Within r2SCAN+rVV10//rev-vdW-DF2, AlCl3* → AlCl2* + Cl*, Al/Sc-terminated Al3Sc(111), 2.5 Me-amd nm⁻² precoverage (2.03 nm² cell, Me-amd: N,N'-dimethylacetamidinate) (remark: the same calculation in rev-vdW-DF2 missed its lab check on clean surfaces' barriers; the layer rearranges into a higher form than its reference, and a lower one may exist; the saddle has no imaginary mode on a rigid slab) is found to have a forward activation barrier from the adsorbed reactant of 0.65 eV.

An O atom (bonded to H and O; donating an H bond to F) of intact adsorbed H2O2 on amorphous Al2O3 with a surface fluorine density of 7.2 nm⁻² (coverage 0.90 per nm²) was studied in r2SCAN ΔSCF on r2SCAN+rVV10 geometries (remark: not checked against measurements; one small patch, and a learned potential made the glass; the surface is metastable, as it has a lower form; a bond of the surface opens), where its initial-state effect on the oxygen 1s binding-energy shift with respect to O bound to H and O in gas-phase H2O2 equals 1.60 eV.

Rh(hexafluoroacetylacetonate)* + O* → Rh* + CF3C(O)2CHC(CF3)O* on Rh(100) (hfac: hexafluoroacetylacetonate) was studied in optB88-vdW//rev-vdW-DF2 (remark: this method puts whole depositions too far uphill; a bond is so stretched that an adsorbate may be little more than its pieces), where its reaction energy with each species adsorbed separately equals 0.59 eV.

Within PBEsol on rescaled r2SCAN geometries, cleavage along the (111) plane of SrTiO3 (strontium titanate) (Pm-3m) (cubic perovskite structure, a cut that shares one atomic plane's atoms between the two sides, with O outermost on one side and Sr and O on the other) (remark: not checked against measurements; in r2SCAN the structure is unstable, or nearly so, even before it's strained; may depend on the slab's thickness; this cut was chosen for its relaxed work, and a flat one may break fewer bonds) is found to have a sum of the unrelaxed surface energies of the two cleavage faces (γ1 + γ2) of 5.15 J/m^2.

A Cl atom (bonded to Al, and to Cu of the surface; Cl-Al 2.20 Å, Cl-surface Cu 2.60 Å) of intact adsorbed Al2Cl6 on adsorbate-free Cu (111) facet (coverage 1.14 per nm²) was studied in PBEsol ΔSCF on r2SCAN+rVV10 geometries (remark: not checked against measurements; partly dissociated, with a bond stretched by over 18%; at best metastable, as a reacted form is lower), where its Cl 2p3/2 binding energy shift relative to Cl bonded to Al in gas-phase Al2Cl6 (work function of the adsorbate-free surface added) equals -2.70 eV.

Within BEEF-vdW + harmonic transition-state theory on rescaled rev-vdW-DF2 geometries and vibrations, inward N diffusion at Mo(100) (1.3 N atoms/nm², from its most stable site up to 2.15 Å deep to that 2.15 to 4.3 Å deep) (remark: the same calculation in rev-vdW-DF2 missed its lab check; run without spin, though it may be magnetic) is found to have a common logarithm of the first-order rate constant (s⁻¹) at 200 °C of -2.1, a common logarithm of the first-order rate constant (s⁻¹) at 300 °C of 0.6 and a common logarithm of the first-order rate constant (s⁻¹) at 400 °C of 2.4.

The reaction Hf-O + HBr → Hf-Br + H-O of one molecule with one Hf-O bond in HfAl2O5 glass (at one 2.04 Å bond picked for a low transition state and for a low product, with the attacked Hf bonded to 7 O, and the leaving O to 3 Hf at angles of 99° and 111° to the bond) was studied in r2SCAN+rVV10 (remark: a learned potential made the glass; the molecule falls apart with no barrier), where its calculated cell bandgap at the Γ point after the reaction equals 4.36 eV.

Within optB88-vdW//rev-vdW-DF2, CH3 adsorbed on Ru(0001) precovered with 5.9 CH3 per nm² (1.02 nm² cell) (remark: the same calculation in rev-vdW-DF2 missed its lab check on clean surfaces) is found to have a ΔE_ads (negative for stable adsorption) of -2.14 eV and a ΔE_ads relative to the clean surface (positive = weaker adsorption) of 0.20 eV.

An O atom (bonded to 2 In and 2 Zn; 3.73 Å from the defect) at interstitial H (charge +1; as a hydroxyl; nearest metals Zn at 2.3 Å, Zn at 2.3 Å, In at 2.5 Å, In at 2.6 Å and In at 2.7 Å) in a-In-Zn-O (cation ratio In:Zn = 5:1) was studied in HSE06 on r2SCAN geometries (remark: such values missed their lab check; a learned potential made the glass), where its oxygen-17 quadrupolar coupling C_Q equals -1.49 MHz.

An In atom (bonded to 6 O at 2.09 to 2.37 Å) in amorphous 5:1:3 indium-gallium-zinc oxide (defect-free, quenched sample 5) was studied in r2SCAN (remark: such values missed their lab check, which had only other elements; a learned potential made the glass), where its nuclear quadrupole interaction constant C_Q(¹¹⁵In) equals -271 MHz and its asymmetry ηQ of the quadrupole coupling tensor equals 0.24.

Within harmonic transition-state theory on rev-vdW-DF2, the reaction Al(CH3CH(CH2)CH3)2(CH3O)* → Al(CH3CH(CH2)CH3)(CH3O)* + CH3CH(CH2)CH3* on Al-terminated D023-ZrAl3(110) (remark: this method missed its lab check on barriers; no saddle, as the path falls straight to the products) is found to have a log10(kf/s⁻¹) at 200 °C of 13.0, a log10(kf/s⁻¹) at 300 °C of 13.1, a log10(kf/s⁻¹) at 400 °C of 13.1, a log10 kb (s⁻¹ per site, unit coverages) at 300 °C of 9.7 and a log10 of the reactive sticking coefficient at 300 °C of 0.0.

The band of the rock of NH2 bonded to Si (2 modes per cell) at the reacting site after the step N-H* + SiMe3(NMe2) → N-SiMe3* + HNMe2 on Si(100)-(2×1) with coadsorbed NH2 and H (one pair per dimer, all NH2 along one edge of the dimer row) (1.2 nm² cell) was studied in r2SCAN+rVV10 (remark: the product may have lower forms), where its harmonic wave number of the lowest-energy mode in the band equals 867 cm-1 and its upper end of the band's harmonic frequency range equals 874 cm-1.

Within B2GP-PLYP-D3(BJ)//ωB97X-D3(BJ), the reaction Cr(CO)4(PF3)(g) + e⁻ → Cr(CO)3(PF3)⁻(g) + CO⁺(g) + e⁻ (remark: not checked against measurements) is found to have a 0 K thermochemical threshold energy of 13.83 eV.

The reaction HF(g) → F(surface) + 1/2 H2(g) on initially unpassivated iridium (100) surface with fluorine adsorbed to an areal density of 6.8 atoms/nm² (1.18 nm² cell) was studied in RPBE//r2SCAN+rVV10 (remark: r2SCAN+rVV10 missed its lab check), where its mean energy of reaction for building up this coverage from zero equals 0.39 eV.

A Zn atom (in HOZn; bonded to O, and to 2 O of the surface) of the adsorbed product of the step O-ZnMe* + H2O → O-Zn(OH)* + CH4 (earlier: ZnMe2 binds at O-H and loses Me as CH4) on hydroxylated (0001) surface of wurtzite ZnO with 5.6 bridging OH groups per nm² (coverage 0.92 per nm²) was studied in r2SCAN on r2SCAN+rVV10 geometries (remark: the slab has an unscreened polarization field; the product may have lower forms), where its Q_Bader of Zn (ground state) equals 1.20 e, its QTAIM charge of Zn in the presence of the core hole, including the hole's charge equals 1.76 e and its Bader electrons gained by the adsorbate upon core-hole creation (overestimates the charge transfer) equals 0.38.

Within DD-PBE0 on HSE06 geometries, Fe on Mg's site in MgO (Fm-3m) (charge +1, spin 5/2, about Oh symmetry, nucleus: O with 1 Fe at 2.05 Å and 5 Mg at 2.12 to 2.18 Å, 2.05 Å from the atom with the most spin, mean of 6 alike) is found to have a ¹⁷O hyperfine coupling (Axx + Ayy + Azz)/3 of -10.1 MHz, an anisotropic ¹⁷O hyperfine coupling constant b (A∥ = a + 2b) of -2.54 MHz, a ¹⁷O nuclear quadrupole coupling e²Qq/h of -1.61 MHz and a spin-up minus spin-down electron count in the atom's Voronoi cell of 0.105 electrons.

Within HSE06 + one-dimensional multiphonon theory, the Zn_Ga–Vac_Ga complex in wurtzite gallium nitride (net spin 0 μB at charge 0 and 1 μB at charge -1, in a metastable form at charge -1) (remark: the same atoms are lower as another defect; such values missed their lab check badly, and real capture can be far faster) is found to have a direct multiphonon electron capture cross-section at 300 K, charge state 0 of 3.3e-15 cm², a direct multiphonon electron capture cross-section at 150 K, charge state 0 of 4.7e-15 cm², a direct multiphonon electron capture cross-section at 450 K, charge state 0 of 2.6e-15 cm², an electron capture coefficient Cn at 300 K by direct multiphonon capture, initial charge state 0 of 8.6e-08 cm³/s and an Ea of the electron capture cross section around 300 K, defect initially in charge state 0 of -0.01 eV.

An O atom (bonded to 2 In and 2 Zn; 2.65 Å from the defect) at an O vacancy with one H 2.1 Å away (charge -1; as H on metal; the missing O was bonded to 2 In and 2 Zn; the metals nearest to the vacant site are Zn at 1.7 Å, In at 2.0 Å, Zn at 2.3 Å, In at 2.6 Å and Zn at 2.6 Å) in a-In-Zn-O (cation ratio In:Zn = 1:3) was studied in LAK on r2SCAN geometries (remark: such values missed their lab check; a learned potential made the glass; it may ionize in a larger cell; metals trap two of the electrons, and in HSE06 such forms are almost never as stable as charge +1), where its oxygen-17 quadrupolar coupling C_Q equals -2.64 MHz.

The Ga_Hf–Ta_Hf complex in HfZrO4 (HZO) (Pc) (polar orthorhombic phase, Hf and Zr in alternate (001) planes, charge -1, spin 1/2, about C1 symmetry, nucleus: Zr with 7 O at 2.08 to 2.29 Å, 3.39 Å from the atom with the most spin) was studied in HSE06 (remark: hardly checked against measurements for such a metal; the isotropic part is numerically unsure by about 3 MHz; the isotropic part lacks core polarization), where its zirconium-91 principal hyperfine coupling (smallest in magnitude) equals -5.90 MHz, its A(⁹¹Zr) principal value (middle in magnitude) equals -7.50 MHz and its A(⁹¹Zr) principal value (largest in magnitude) equals -8.06 MHz.

The reaction NH3(g) + CH3* → NH2* + CH4(g) (exchange with a surface group; the molecule's H atom bonds to the surface group's C atom, and the rest of the molecule stays on the surface) at a surface Ga atom on clean GaN(10-10) but for one Al atom in the closest like top site not directly bonded to the site (a neighbouring N bears H, 1.32 nm² cell) was studied in RPBE//r2SCAN+rVV10 (remark: not checked against measurements), where its activation barrier relative to the adsorbed state equals 1.52 eV, its ΔE‡ measured from the infinitely separated reactants equals 0.16 eV and its ΔE‡_rev (adsorbed products) equals 0.34 eV.

Within PBE0-D3(BJ)//ωB97X-D3(BJ), the gas-phase dissociative electron attachment e⁻ + TiCl3(dmae) → TiCl3⁻ + dmae (dmae: 2-dimethylaminoethoxo) (remark: not checked against measurements) is found to have a 0 K thermochemical threshold energy of 2.14 eV.

A Ga atom (bonded to 5 O; 3.68 Å from the defect) at an O vacancy with one H 3.9 Å away (charge -1; as H on metal; the missing O was bonded to 1 Ga and 3 Zn; the metals nearest to the vacant site are Ga at 1.6 Å, Zn at 1.6 Å, Ga at 2.0 Å, Ga at 3.2 Å and Ga at 3.3 Å) in amorphous In-Ga-Zn oxide (In:Ga:Zn = 1:3:2) was studied in LAK on r2SCAN geometries (remark: such values missed their lab check; a learned potential made the glass; it may ionize in a larger cell; metals trap two of the electrons, and in HSE06 such forms are almost never as stable as charge +1), where its ⁷¹Ga quadrupole coupling constant (C_Q) equals 35.8 MHz.

Within DD-r2SCAN, the Ge_La–Hf_La complex in hexagonal lanthanum oxide (in its lowest form at each charge) (remark: not checked against measurements) is found to have a lowest eigenvalue of the elastic dipole tensor in charge state +2, with the Fermi level at the VBM (positive for lattice expansion) of -21.2 eV, an elastic dipole P_mid (intermediate eigenvalue, positive for outward expansion of the crystal), charge +2, EF = VBM of -17.3 eV and a maximum eigenvalue of the elastic dipole tensor Pij for q = +2 and EF = E_VBM (positive = expansive) of 3.5 eV.

the bimolecular gas-phase exchange Ta(CH3)3Cl2 + Zn(C2H5)2 → Ta(C2H5)(CH3)2Cl2 + Zn(C2H5)(CH3) was studied in ωB97X-D3(BJ), where its reaction entropy change ΔS at 298 K and a pressure of 1 bar equals 12.7 J/(mol K) and its ZPE correction to ΔH_rxn equals 0.5 kJ/mol.